First-principles data

MACE-MPA-0+D3(BJ) (machine-learned potential) gives MgCuP [No. 216] an atomic volume of 15.4 Å3/atom.